Calculated properties

We ran r²SCAN+SOC on the (001) surface of CaIrGa4 in Pmma (13.8 Å film) (remark: doubtful: it includes the strain energy of another functional's geometry) and found that its γ_surf is 1.1 J/m².
When the (10-10) surface of Y6GaAs2 in P-62m (20.3 Å film) is calculated with optB88-vdW, the vacuum work function is 2.2 eV.
We ran optB88-vdW on As substituting for S (site 3 of 3) in MgCdSSe in P3m1 (1 in 9) and found that its calculated E_gap (HOMO-LUMO) is 0.050 eV.
We ran WC on the point defect Fe_Ge (site 1 of 2) in Ge2NbO8Y in I-4m2 (1 out of 6) (remark: doubtful: it includes the strain energy of another functional's geometry) and found that its ΔE_sub is 1.5 eV.
When Ta5Ti2 in I4/mmm is calculated with HSE06, the calculated bandgap energy is 0.0 eV.
We ran PET-OMat-S (machine-learned potential) on a (110) slab of CrCs2F6Na in Fm-3m (6.1 Å thick layer) and found that its γ_surf is 0.3 J/m².
We ran r²SCAN+D3(BJ) on O1-NiO2 in P-3m1 (remark: doubtful) and found that its calculated widest band gap in the vicinity of the Fermi level is 1.310 eV and its calculated E_gap (HOMO-LUMO) is 1.310 eV.
When the point defect Sn_Sb (site 4 of 4) in Ga4HgSb4Se in Cm (1 out of 12) is calculated with r2SCAN, the ΔE_sub is 0.8 eV.
We ran HSE06 on the point defect La_Ba in AlBaCaPt in R3m (1 out of 7) and found that its ΔE_sub is -0.3 eV.
When the point defect Pd_Ni (site 1 of 2) in Ni2P3Zr2 in P-1 (1 out of 8) is calculated with r2SCAN, the ΔE_sub is 0.5 eV.
We ran r2SCAN on a (100) slab of As2CoU in P4/nmm (7.8 Å thick layer) and found that its vacuum work function is 4.3 eV.
When the (100) surface of NbPt2 in Immm (7.0 Å film) is calculated with HSE03+SOC, the mean density of states in a window of roughly ±0.2 eV centred on E_F is 0.693 states/eV per atom.
We ran r2SCAN on the point defect Li_Au (site 1 of 3) in Au4In3MgSr2 in C222 (1 out of 12) and found that its lattice parameter along the a axis is 6.627 Å, its unit-cell parameter b is 6.601 Å, its c lattice constant is 11.31 Å, its average distance from the impurity site to the 4 nearest atoms is 2.755 Å and its ΔV/V (per-atom volumes) is -0.289 %.
We ran mBEEF on a (010) slab of HfNiSi3Ti in Amm2 (5.6 Å thick layer) and found that its mean density of states in a window of roughly ±0.2 eV centred on E_F is 0.880 states/eV per atom.
We ran LDA on the (010) surface of RhSn4 in Ccce (11.5 Å film) and found that its mean density of states in a window of roughly ±0.2 eV centred on E_F is 0.468 states/eV per atom.
When the (010) surface of TiMo in Pmmn (4.4 Å film) is calculated with BLYP, the mean density of states in a window of roughly ±0.2 eV centred on E_F is 1.285 states/eV per atom.
When a neutral N vacancy (next to 1 Mg and 5 Sc) in MgSc6HfN8 in C2/m (48-atom cell) is calculated with r2SCAN, the average outward movement of the atoms coordinating the defect site is 0.087 Å and the greatest distance moved by any host atom is 0.099 Å.
When K2LiNaO4Pb in Cm is calculated with vdW-DF-cx (remark: doubtful: it includes the strain energy of another functional's geometry), the formation energy referenced to the C2/m phases of K2Li2PbO4 and K2Na2PbO4 is 58.10 meV atom⁻¹.
When a (10-10) slab of CdCo2F6 in P-31m (9.0 Å thick layer) is calculated with HSEsol, the largest local magnetic moment (spin contribution) is 2.727 Bohr magnetons.
When the neutral point defect V_Se (site 2 of 7) in MoSSe7W3 in Pm (supercell size: 24 atoms) is calculated with HSE06, the calculated widest band gap in the vicinity of the Fermi level is 0.728 eV and the calculated E_gap (HOMO-LUMO) is 0.728 eV.
When a (001) slab of SrZn in Pnma (9.3 Å thick layer) is calculated with HSE06, the mean density of states in a window of roughly ±0.2 eV centred on E_F is 0.695 states/eV per atom.
When the neutral point defect V_Ti in O5Sr2Ti2 in P4/mmm (vs. pure elements, 36 atoms/cell) is calculated with PBEsol, the ΔE_f is 3.4 eV.
When a (001) slab of Mo2TaTi in Cmcm (9.0 Å thick layer) is calculated with r²SCAN+SOC (remark: doubtful: it includes the strain energy of another functional's geometry), the γ_surf is 2.5 J/m².
When the (101) surface of Nb2Pd in I4/mcm (4.0 Å film) is calculated with BEEF-vdW (remark: doubtful: it includes the strain energy of another functional's geometry), the γ_surf is 1.9 J/m².
We ran HSE06 on the point defect La_Gd in cubic Laves phase GdNi2 (1 out of 8) and found that its ΔE_sub is 0.2 eV.
When the neutral point defect V_O (next to 3 Ga) in Ga2GeO6Zn in P-3m1 (vs. pure elements, 40 atoms/cell) is calculated with PBEsol, the ΔE_f is 4.2 eV.
We ran HSE06@PBE on a neutral O vacancy (site 2 of 2) in α-B2O3 in P3121 (45-atom cell) and found that its calculated widest band gap in the vicinity of the Fermi level is 6.909 eV and its calculated E_gap (HOMO-LUMO) is 6.909 eV. In experiments on undoped B2O3 (α, hexagonal, P3121), the band gap is 9.0 eV.
When Hf2S4Te2V in C2/m is calculated with rVV10 (remark: doubtful), the mean density of states in a window of roughly ±0.2 eV centred on E_F is 0.515 states/eV per atom.
We ran MS-B86bl on lacunar spinel GaS8Ti4 and found that its mean density of states in a window of roughly ±0.4 eV centred on E_F is 0.627 states/eV per atom.
We ran HSE06 on As2Au4CsRb in F222 and found that its calculated bandgap energy is 1.6 eV.
We ran SG4 on a (001) slab of CaMgS2 in Cmcm (8.2 Å thick layer) and found that its electron affinity χ is 1.9 eV.
When Sb substituting for Ga in SC16 GaAs in Pa-3 (1 in 32) is calculated with optB88-vdW, the calculated E_gap (HOMO-LUMO) is 0.036 eV.